First-principles data

r2SCAN+rVV10 gives a C atom (bonded to 3 H and N; C-N 1.46 Å) of intact adsorbed HfCp(NMe2)3 on bare (100)-oriented silicon surface with asymmetric dimers in a primitive (2×2) pattern (coverage 0.85 per nm²) (remark: partly dissociated, with a bond stretched by over 18%) a C-H bond length (min) of 1.08 Å, a longest C–H bond length of 1.10 Å and a z coordinate relative to the highest non-hydrogen atom of the slab without adsorbate of 2.6 Å.

r2SCAN+rVV10 gives a C atom (bonded to 2 H, C and S) of intact adsorbed EtSH on bare Rh(111) (coverage 1.01 per nm²) (remark: at best metastable, as a reacted form is lower) a C-H bond length (min) of 1.09 Å, a longest C–H bond length of 1.10 Å, a C–C bond length of 1.51 Å, a carbon–sulfur bond length of 1.84 Å and a z coordinate relative to the highest non-hydrogen atom of the slab without adsorbate of 3.1 Å.

r2SCAN+rVV10 predicts that a C atom (in C6H16HfN2; bonded to 3 H and N; one of 2 alike) of the adsorbed product of the step O-H* + O-Hf(NEtMe)3* → (O)2Hf(NEtMe)2* + HNEtMe (earlier: Hf(NEtMe)4 binds at O-H and loses NEtMe as HNEtMe) on α-cristobalite SiO2(101) surface with 4.9 single silanol groups per nm² (coverage 0.61 per nm²) (remark: the product may have lower forms) has a C-H bond length (min) of 1.09 Å, a longest C–H bond length of 1.10 Å, a carbon–nitrogen bond length of 1.46 Å and a z coordinate relative to the highest non-hydrogen atom of the slab without adsorbate of 3.0 Å.

r2SCAN+rVV10 predicts that a C atom (bonded to 3 H and C; one of 3 alike) of intact adsorbed GaEt3 on adsorbate-free Mo (110) facet (coverage 0.89 per nm²) (remark: at best metastable, as a reacted form is lower) has a C-H bond length (min) of 1.09 Å, a longest C–H bond length of 1.10 Å, a C–C bond length of 1.53 Å and a z coordinate relative to the highest non-hydrogen atom of the slab without adsorbate of 3.5 Å.

r2SCAN+rVV10 predicts that a C atom (in C6H18N3Ti; bonded to 3 H and N; one of 6 alike) of the adsorbed product of the step O-H* + Ti(NMe2)4 → O-Ti(NMe2)3* + HNMe2 on a-InGaZnO4 (6.9 OH/nm²) (coverage 0.86 per nm²) (remark: one small patch, and a learned potential made the glass; the surface is metastable, as it has a lower form; the product may have lower forms) has a C-H bond length (min) of 1.09 Å, a longest C–H bond length of 1.10 Å, a carbon–nitrogen bond length of 1.45 Å and a z coordinate relative to the highest non-hydrogen atom of the slab without adsorbate of 2.0 Å.

r2SCAN+rVV10 gives a C atom (in C4H12N2Ti; bonded to 3 H and N; one of 4 alike) of the adsorbed product of the step O-H* + O-Ti(NMe2)3* → (O)2Ti(NMe2)2* + HNMe2 (earlier: Ti(NMe2)4 binds at O-H and loses NMe2 as HNMe2) on hydroxylated anatase TiO2(001), with 4.7 terminal OH per nm² (coverage 0.78 per nm²) (remark: the real surface's full reconstruction is left out; the product may have lower forms) a C-H bond length (min) of 1.09 Å, a longest C–H bond length of 1.10 Å, a carbon–nitrogen bond length of 1.45 Å and a z coordinate relative to the highest non-hydrogen atom of the slab without adsorbate of 2.7 Å.

r2SCAN+rVV10 predicts that a C atom (in C3H8N; bonded to 3 H and N) of the adsorbed product of the step Hf(NEtMe)4 → Hf(NEtMe)3* + NEtMe* on clean β-Si3N4(0001) surface (coverage 0.67 per nm²) (remark: the surface is metastable, as it has a lower form; the product may have lower forms) has a C-H bond length (min) of 1.09 Å, a longest C–H bond length of 1.10 Å, a carbon–nitrogen bond length of 1.45 Å and a z coordinate relative to the highest non-hydrogen atom of the slab without adsorbate of 1.9 Å.

r2SCAN+rVV10 gives a C atom (in C9H17N2Zr; bonded to 3 H and N; one of 4 alike) of reacted ZrCp(NMe2)3 (split into C9H17N2Zr (on Ir) and C2H6N (on Ir)) on adsorbate-free Ir (111) facet (coverage 0.98 per nm²) (remark: other products may be lower) a C-H bond length (min) of 1.09 Å, a longest C–H bond length of 1.11 Å, a carbon–nitrogen bond length of 1.47 Å and a z coordinate relative to the highest non-hydrogen atom of the slab without adsorbate of 2.8 Å.

r2SCAN+rVV10 predicts that a C atom (in C3H8N; bonded to 3 H and N) of the adsorbed product of the step Hf(NEtMe)4 → Hf(NEtMe)3* + NEtMe* on bare TiN(100) (coverage 0.86 per nm²) (remark: the product may have lower forms) has a C-H bond length (min) of 1.10 Å, a longest C–H bond length of 1.11 Å, a carbon–nitrogen bond length of 1.44 Å and a z coordinate relative to the highest non-hydrogen atom of the slab without adsorbate of 2.9 Å.

r2SCAN+rVV10 predicts that a C atom (in C4H13HfN2O; bonded to 3 H and N; one of 4 alike) of the adsorbed product of the step O-Hf(NMe2)3* + H2O → O-Hf(NMe2)2(OH)* + HNMe2 (earlier: Hf(NMe2)4 binds at O-H and loses NMe2 as HNMe2) on monoclinic HfO2(-111) hydroxylated to 2.3 bridged and 2.3 terminal OH groups/nm² (coverage 0.76 per nm²) (remark: the product may have lower forms) has a C-H bond length (min) of 1.09 Å, a longest C–H bond length of 1.10 Å, a carbon–nitrogen bond length of 1.48 Å and a z coordinate relative to the highest non-hydrogen atom of the slab without adsorbate of 1.1 Å.

r2SCAN+rVV10 gives a C atom (in C6H18HfN3; bonded to 3 H and N; one of 6 alike) of the adsorbed product of the step Hf(NMe2)4 → Hf(NMe2)3* + NMe2* on bare Al(111) (coverage 0.91 per nm²) (remark: the product may have lower forms) a C-H bond length (min) of 1.09 Å, a longest C–H bond length of 1.10 Å, a carbon–nitrogen bond length of 1.45 Å and a z coordinate relative to the highest non-hydrogen atom of the slab without adsorbate of 4.5 Å.

r2SCAN+rVV10 gives a C atom (in C8H10O2Ru; bonded to 3 H and C; one of 2 alike) of the adsorbed product of the step Ru(dmbd)(CO)3 → Ru(dmbd)(CO)2* + CO* (dmbd = 2,3-dimethylbutadiene) on adsorbate-free Co (0001) facet (coverage 1.19 per nm²) (remark: the product may have lower forms) a C-H bond length (min) of 1.09 Å, a longest C–H bond length of 1.10 Å, a C–C bond length of 1.50 Å and a z coordinate relative to the highest non-hydrogen atom of the slab without adsorbate of 3.6 Å.

r2SCAN+rVV10 predicts that a C atom (bonded to 3 H and N; one of 4 alike) of intact adsorbed SiH2(NMe2)2 on clean RuAl(110) surface (coverage 1.00 per nm²) (remark: at best metastable, as a reacted form is lower) has a C-H bond length (min) of 1.09 Å, a longest C–H bond length of 1.10 Å, a carbon–nitrogen bond length of 1.46 Å and a z coordinate relative to the highest non-hydrogen atom of the slab without adsorbate of 2.9 Å.

r2SCAN+rVV10 predicts that a C atom (in C8H24N4Ta; bonded to 3 H and N; one of 8 alike) of the adsorbed product of the step Ta(NMe2)5 → Ta(NMe2)4* + NMe2* on bare Ru(0001) (coverage 0.99 per nm²) (remark: the product may have lower forms) has a C-H bond length (min) of 1.09 Å, a longest C–H bond length of 1.10 Å, a carbon–nitrogen bond length of 1.47 Å and a z coordinate relative to the highest non-hydrogen atom of the slab without adsorbate of 2.9 Å.

r2SCAN+rVV10 predicts that a C atom (bonded to 3 H and O; one of 4 alike) of intact adsorbed Hf(OMe)4 on 4H-SiC(0001), with one OH on each top Si atom (coverage 1.02 per nm²) (remark: an idealized termination) has a C-H bond length (min) of 1.09 Å, a longest C–H bond length of 1.10 Å, a carbon–oxygen bond length of 1.41 Å and a z coordinate relative to the highest non-hydrogen atom of the slab without adsorbate of 3.0 Å.

r2SCAN+rVV10 gives a C atom (in C2H6Al; bonded to 3 H and Al; one of 2 alike) of reacted AlMe3 (split into C2H6Al (on Ge) and CH3 (on Ge)) on bare (100)-oriented germanium surface with asymmetric dimers in a primitive (2×2) pattern (coverage 0.78 per nm²) (remark: other products may be lower) a C-H bond length (min) of 1.09 Å, a longest C–H bond length of 1.10 Å, a carbon–aluminum bond length of 1.95 Å and a z coordinate relative to the highest non-hydrogen atom of the slab without adsorbate of 2.4 Å.

r2SCAN+rVV10 predicts that a C atom (bonded to 3 H and C; one of 4 alike) of intact adsorbed SiH3(NiPr2) on pristine (010) facet of Pnma NiSi (smallest lattice constant b) (coverage 0.89 per nm²) (remark: the thin slab distorts; the surface is metastable, as it has a lower form) has a C-H bond length (min) of 1.09 Å, a longest C–H bond length of 1.10 Å, a C–C bond length of 1.51 Å and a z coordinate relative to the highest non-hydrogen atom of the slab without adsorbate of 2.4 Å.

r2SCAN+rVV10 gives a C atom (in C3H5O2; bonded to 2 H and 2 C) of reacted EtCOOH (split into C3H5O2 (on Ta) and H (on Ta)) on clean c-TaN(100) with a distorted structure (coverage 0.65 per nm²) (remark: the thin slab distorts; the surface is metastable, as it has a lower form; other products may be lower) a C-H bond length (min) of 1.09 Å, a longest C–H bond length of 1.10 Å, a lower end of the C–C bond-length range of 1.50 Å, a maximum C–C bond length of 1.52 Å and a z coordinate relative to the highest non-hydrogen atom of the slab without adsorbate of 3.6 Å.

r2SCAN+rVV10 gives a C atom (in C6H18N3Sn; bonded to 3 H and N; one of 6 alike) of reacted Sn(NMe2)4 (split into C6H18N3Sn (on Ge) and C2H6N (on Si)) on dimerized (100) surface of Si0.5Ge0.5 with (2×1) periodicity and one hydrogen atom adsorbed on each dimer atom (coverage 0.82 per nm²) (remark: one random arrangement of the alloy; other products may be lower) a C-H bond length (min) of 1.09 Å, a longest C–H bond length of 1.10 Å, a carbon–nitrogen bond length of 1.46 Å and a z coordinate relative to the highest non-hydrogen atom of the slab without adsorbate of 3.4 Å.

r2SCAN+rVV10 gives a C atom (in C2H6N; bonded to 3 H and N; one of 2 alike) of reacted SiMe2(NMe2)2 (split into C4H12NSi (on Al and O) and C2H6N (on Al)) on bare (0001) surface of α-Al2O3 (coverage 0.73 per nm²) (remark: other products may be lower) a C-H bond length (min) of 1.09 Å, a longest C–H bond length of 1.11 Å, a carbon–nitrogen bond length of 1.45 Å and a z coordinate relative to the highest non-hydrogen atom of the slab without adsorbate of 2.9 Å.

r2SCAN+rVV10 predicts that a C atom (bonded to 3 H and C) of intact adsorbed acetic acid on clean AlN(10-10) surface (coverage 1.08 per nm²) (remark: at best metastable, as a reacted form is lower) has a C-H bond length (min) of 1.09 Å, a longest C–H bond length of 1.10 Å, a C–C bond length of 1.52 Å and a z coordinate relative to the highest non-hydrogen atom of the slab without adsorbate of 2.4 Å.

r2SCAN+rVV10 predicts that a C atom (bonded to 3 H and N; one of 8 alike) of gaseous tetrakis(dimethylamido)zirconium (Zr(NMe2)4) (isolated molecule) has a C-H bond length (min) of 1.09 Å, a longest C–H bond length of 1.10 Å and a carbon–nitrogen bond length of 1.44 Å.

r2SCAN+rVV10 gives a C atom (bonded to 3 H and Al, and to Ti of the surface) of intact adsorbed AlMe2Cl on clean C54-TiSi2(001) slab (coverage 0.64 per nm²) (remark: the thin slab distorts; the surface is metastable, as it has a lower form; at best metastable, as a reacted form is lower) a C-H bond length (min) of 1.09 Å, a longest C–H bond length of 1.11 Å, a carbon–aluminum bond length of 2.03 Å, a C–Ti(surf) bond length of 2.48 Å and a z coordinate relative to the highest non-hydrogen atom of the slab without adsorbate of 2.5 Å.

r2SCAN+rVV10 predicts that a C atom (bonded to 3 H and N; one of 6 alike) of gaseous tris(dimethylamido)gallium (Ga(NMe2)3) (isolated molecule) has a C-H bond length (min) of 1.09 Å, a longest C–H bond length of 1.10 Å and a carbon–nitrogen bond length of 1.44 Å.